Simulation summary

When C_O point defect close to the interface of amorphous HfO2 on amorphous In2O3 (2.3 Å from interface 1 on the amorphous In2O3 side) is calculated with HISS (remark: one site in one model; shallow levels aren't counted; includes a wider rearrangement of the stack; a lower state of another sort isn't counted), the stable charge across the gap of amorphous In2O3 is 6 e.